First-principles data

compound & symmetry & theory & result \\
\hline
RbHgICl$_{2}$ & Pmmn & HSE06 & theoretical minimum vertical gap between the valence and conduction bands 3.33 eV; theoretical fundamental gap including spin–orbit effects 3.15 eV; theoretical E$_{g}$^dir (with SOC) 3.15 eV \\
CsHF$_{3}$ & P2$_{1}$/c & r²SCAN & theoretical minimum vertical gap between the valence and conduction bands 2.75 eV \\